Calculated properties

We ran r2SCAN on Ba6HfS14Zn6 in I4/mcm and found that its volume per atom is 25 Å3/atom.
We ran r2SCAN+rVV10 on Br6Cs3Rb2Tl in C2/m and found that its G is 6.3 GPa, its elastic modulus (E) is 16.7 GPa, its Poisson ratio is 0.32, its ρ_calc is 4.07 g/cc, its bulk modulus of elasticity is 15.7 GPa and its universal anisotropy index A^U is 6.0.